Na₃SbSeS₃ in No. 160 by GW (G₀W₀@PBEsol) => calculated band-gap energy 3.02 eV
calcite-type ScBO₃ in No. 167, Sn at the Sc position, 25% Sn-doped by DFT (r2SCAN) => total spin moment ms of the cell 1 μB, maximum site-projected spin moment 0.400 μB
TiHf₂C₃(001) surface in No. 71, d_slab = 19.1 Å by DFT (r2SCAN) => average DOS within approximately ±0.2 eV of the Fermi level 0.211 states/eV per atom
InAlGa₂As₃Sb in No. 25 by GFN1-xTB (tight binding) => largest normal-mode wavenumber at the simulation cell's Brillouin-zone center 358.5 cm⁻¹